| Compound | Symmetry | Case | Theory | Solution energy of Sb [eV] | Sb dissolution enthalpy under solute-saturated conditions [eV] | Change in supercell volume due to one Sb atom [Å3] | Excess of the dissolution enthalpy at saturation over its element-referenced value [eV] |
|---|---|---|---|---|---|---|---|
| FeSi | Pnma, #62 | Sb in dilute solid solution | r2SCAN meta-GGA | 1.23 | 1.23 | 10.0 | 0.00 |